amorphous HfO2 on amorphous In3GaZn2O8, Hf atom (bonded to 6 O at 2.00 to 2.27 Å; 3.1 Å from the defect's centre; 4.4 Å into the amorphous HfO2 from the interface) at an O vacancy (charge +2; 5.5 Å into the amorphous HfO2 from the interface) in a stack
functional: PBEsol ΔSCF on HSE06 geometries
remark: atoms' shifts narrowly missed their lab check; one small model of the interface; includes a wider rearrangement of the stack; atoms move off their sites; the frozen core made Hf's shifts 21% too large in test molecules
core-hole screening contribution to the Hf 4f shift with respect to the same atom in the absence of the defect: -0.03 eV